Calculated properties

| Crystal | Space group | Case | Theory | Remark | Result | expt. |
|---|---|---|---|---|---|---|
| supported Zn_6 cluster on Ru(0001) with a quarter-monolayer (2×2) adlayer of hcp-site O | - | unreacted with the surface | DFT (PBEsol) | the same calculation in r2SCAN+rVV10 missed its lab check; a larger cell may hold a lower, longer shape; rests on an intact structure that is metastable against reacting with the surface | energy of the heaped or upright form relative to the flat-lying form 0.55 eV | - |
| amorphous GaZnO_x (Ga/Zn = 2/1) | - | O atom (bonded to 2 Ga and 1 Zn at 1.84 to 2.10 Å) (the higher in coupling of 2 such), pristine, quenched model 6 | LAK on r2SCAN geometries | such values missed their lab check; a learned potential made the glass | ¹⁷O quadrupolar coupling constant C_Q 4.24 MHz | - |
| clean Cu(111) | - | surface Cu atom (bonded to 9 Cu, and to Sn of the adsorbate; level with the adsorbate-free surface's top heavy atom; one of 3 alike) beside reacted SnH4 (split into H2Sn (on Cu) and 2 × H (on Cu)), surface concentration Γ = 1.14 nm⁻² | r2SCAN ΔSCF on r2SCAN+rVV10 geometries | its lab check passed, but had no case like this; other products may be lower | BE(Cu 2p3/2) relative to the Fermi edge with single-line experimental calibration 932.82 eV; E_B(Cu 2p3/2) − E_B(substrate Cu 2p3/2) 0.02 eV; Cu 2p3/2 core-level shift excluding final-state screening, relative to the same line of the substrate -0.01 eV; ΔBE_final(Cu 2p3/2) vs. substrate peak 0.03 eV | - |
| β-Si3N4(0001) with 6.0 NH2 and 6.0 NH per nm² | - | band of the twist of NH2 bonded to Hf and Si (mixed with the rock of NH2 bonded to Hf and Si; the 3rd highest in wavenumber of 3 such; one mode per cell) at the reacting site after the step N-H* + HfBr4 → N-HfBr3* + HBr, 1.5 nm² cell | DFT (PBEsol) | not checked against measurements; the product may have lower forms; less sure, as it couples to atoms that were held; rough, from few k-points | infrared band strength per cell, summed over the two in-plane axes 14 km/mol | - |
| gas-phase WH3Cl2 + AlH3 ligand-exchange product complex before dissociation into WH4Cl and AlH2Cl | - | spin-1/2 state | r2SCAN-D4//ωB97X-D3(BJ) | not checked against measurements; strong spin-orbit coupling is left out | relative enthalpy at 298 K (vs. separated reactants) -200.4 kJ/mol | - |
| OH-terminated α-cristobalite SiO2(101) with 4.9 single Si-OH groups per nm² | - | band of the O-H stretch of weakly hydrogen-bonded OH bonded to Si (the higher in wavenumber of 2 such; 2 modes per cell) at the reacting site before the step Hf-O-H* + ZrCl4 → Hf-O-ZrCl3* + HCl (earlier: HfCl4 binds at O-H and loses Cl as HCl, then H2O replaces the grafted group's Cl with OH, releasing HCl (three times)), 1.6 nm² supercell | DFT (PBEsol) | - | average length of the bonds undergoing the stretching vibration 0.978 angstrom | - |
| SiH3CH3* dissociation into SiH2CH3* and H* on the Si-terminated (112) surface of tetragonal WSi2 with 16.9 preadsorbed F atoms per nm² | - | 1.24 nm² surface supercell | rev-vdW-DF2 | this method missed its lab check on clean surfaces' barriers; the layer has a lower arrangement that the search missed; the surface itself rearranges; counts from the reactant's rearranged layer; the top may be too high, as its layer is in a higher form than the reactant's; may include a further rebuilding of the surface; it binds differently on the clean surface | ΔE_TS relative to the clean surface (gas-phase reference for both) 1.52 eV | - |
| hexagonal Ti5Si3 | P63/mcm | (V_Ti–O_i) defect complex, V_Ti on Wyckoff 6g | DFT (PBEsol) | not checked against measurements; a lower pair with a displaced host atom isn't counted | E_f − E_f,min for O sites, Ti-rich limit bounded by zero native defect formation energy 4.03 eV; E_f − E_f,min for O sites, Si-rich limit bounded by zero native defect formation energy 2.61 eV; ΔE_f relative to the most stable O site (midpoint chemical potentials) 3.32 eV | - |
| gaseous InH2(NEt2) | - | name: (diethylamido)dihydridoindium | binary-encounter-Bethe (BEB) theory on G0W0 levels//ωB97X-D3(BJ) | not checked against measurements | total EI cross section (10 eV) 0.380 Å²; total EI cross section (12 eV) 1.11 Å²; total EI cross section (15 eV) 3.21 Å²; total EI cross section (20 eV) 7.56 Å²; total EI cross section (30 eV) 13.7 Å²; total EI cross section (50 eV) 18.8 Å² | - |
| clean monoclinic ZrO2(001) | - | ordered monolayer of the carboxylic acid C9H18O2 (R-COOH → RCOO* + H*, R = octyl, H* on a surface anion) | BEEF-vdW on rev-vdW-DF2 geometries | not checked against measurements; the surface may rebuild to a lower form; a small difference, which magnifies errors; at one density or more, includes a rearrangement of the surface | incremental reaction energy per added molecule (2.48 → 3.73 nm⁻², negative if exothermic) -1.6 eV | - |
| cubic Co (501) surface | Fm-3m | stepped surface with (100) terraces, unreconstructed | DFT (PBEsol) | not checked against measurements | γ_surf 3.10 J/m^2 | Co (Fm-3m): mean surface energy = 2.282 J/m² (high temperature, near melting point) |
| reaction Rh(MeCp)(chd)* → Rh(chd)* + (MeCp)* on Rh(211) precovered with 11.2 H per nm² | - | 1.78 nm² cell, chd: 1,3-cyclohexadiene | optB88-vdW//rev-vdW-DF2 | the same calculation in rev-vdW-DF2 missed its lab check on clean surfaces' barriers; an adsorbate's ring lies on the surface, and has nearly left its metal | forward activation barrier from the adsorbed reactant 0.13 eV | - |